Computed values

(110) ScYN2 surface (No. 123), 4.7 Å film
functional: PBE
surface formation energy: 0.90 J/m²

LaSc2RuO6 (No. 146)
functional: rev-vdW-DF2
maximum atom-resolved spin moment: 0.793 μ_B

FeCoSeTe (No. 25), sheet, 1 layer
functional: LDA
remark: doubtful: it includes the strain energy of another functional's geometry
formation energy per atom: -0.04 eV/atom

ordered InSe0.5S0.5 (No. 160), sheet, 1 layer
functional: r²SCAN+D3(BJ)
remark: doubtful: it includes the strain energy of another functional's geometry
formation energy per atom: -0.64 eV/atom